With r²SCAN+U, we obtain for MgV4O10 (space group P-1) a principal EFG component Vzz at the Mg site of 1.16 ×10²¹ V/m², an EFG asymmetry parameter η at the Mg site of 0.98, a magnitude of e²qQ/h at the Mg site of 5.58 MHz and a highest Mg NQR frequency of 1.48 MHz.
With DFT (r2SCAN), we obtain for SnNb3Se6 (space group P6322) an absorptive part of the interband relative permittivity at 0.5 eV of 1.9, an absorptive part of the interband relative permittivity at 0.75 eV of 1.7, an absorptive part of the interband relative permittivity at 1 eV of 1.8, an absorptive part of the interband relative permittivity at 1.25 eV of 1.6, an absorptive part of the interband relative permittivity at 1.5 eV of 4.3 and an absorptive part of the interband relative permittivity at 2 eV of 9.5.
Calculations on Sr2Ag2Zn3 (space group C2/m) with DFT (r2SCAN) yield a volume-normalised absorption cross-section of a small spherical particle in water over 400–700 nm of 32 μm²/μm³ and a volume-normalised absorption cross-section of a small spherical particle in water over 700–1350 nm of 4.8 μm²/μm³.
With r²SCAN+rVV10, we obtain for CsCl3 (space group Pnma) a number of 5p electrons per cesium atom in filled states of 6.0, an occupied Cs 5p band center relative to the valence band maximum of -6.07 eV, a number of 3p electrons per chlorine atom in filled states of 5.3 and an occupied Cl 3p band center relative to the valence band maximum of -1.70 eV.
Calculations on C2H4F2O6Pb2S2 (space group C2/c) with r²SCAN+rVV10 yield a computed minimum direct band gap of 4.95 eV and a computed Eg^SOC of 4.35 eV.
Calculations on Ba4ZnAl3 (space group Pmm2) with DFT (r2SCAN) yield an average QTAIM atomic volume of Ba of 35.3 Å³, an average QTAIM atomic volume of Zn of 38.5 Å³ and an average QTAIM atomic volume of Al of 38.6 Å³.
With r²SCAN shifted to the HSE06 gap, we obtain for Tm2CdS4 thiospinel (remark: 4f levels left out) a RI (long-wavelength limit) of 2.33, a high-frequency dielectric constant of 5.42, a refractive index at 589 nm of 2.48, a direct absorption edge (α = 1 μm⁻¹) of 2.42 eV, a computed absorption onset energy minus bandgap of 0.28 eV and a direct absorption edge (α = 10 μm⁻¹) of 3.95 eV.
With DFT (r2SCAN), we obtain for YbPtIn4 (space group Cmcm) a volume-normalised absorption cross-section of a small spherical particle in water over 400–700 nm of 14 μm²/μm³ and a volume-normalised absorption cross-section of a small spherical particle in water over 700–1350 nm of 4.3 μm²/μm³.
Calculations on Ir3CuZn4 (space group I4/mmm) with DFT (r2SCAN) yield an elastic shear modulus of 75.9 GPa, a Young's modulus (Y) of 203 GPa, a negative ratio of transverse to axial strain of 0.33, a calculated density of 14.1 g cm⁻³, a B of 203 GPa and an elastic anisotropy (universal index) of 1.6.
With r²SCAN+U, we obtain for CuOsF7 (space group Imma) a principal EFG component Vzz at the Cu site of 24.2 ×10²¹ V/m², an EFG asymmetry parameter η at the Cu site of 0.18, a magnitude of e²qQ/h at the Cu site of 129 MHz and a highest Cu NQR frequency of 64.7 MHz.
Calculations on TiIrZn (space group Cmcm) with DFT (r2SCAN) yield a Ti 3d partial density of states at the Fermi level per eV per Ti atom of 0.57, an Ir 5d partial density of states at the Fermi level per eV per Ir atom of 0.17 and a Zn 3d partial density of states at the Fermi level per eV per Zn atom of 0.010.
Calculations on Ti2Pd9Al (space group P4/mmm) with DFT (r2SCAN) yield a wavelength at the reflectance minimum of 460 nm and a reflectance at the dip of 60 %.
With DFT (r2SCAN), we obtain for Y2Ir5AlB2 (space group P4/mbm) an average interband dielectric loss factor ε″ over the 800–2500 nm band of 22.
With DFT (r2SCAN), we obtain for CaPd5B2 (space group Immm) a formation energy from the elements of -0.40 eV/atom.
With DFT (r2SCAN), we obtain for Dy4MgRh (space group F-43m) an average QTAIM charge of Dy of 0.78 e and an average QTAIM charge of Rh of -2.40 e.
With DFT (r2SCAN), we obtain for ScPd8Bi2 (space group C2/m) a magnitude of e²qQ/h at the Bi site of 203 MHz and a highest Bi NQR frequency of 33.7 MHz.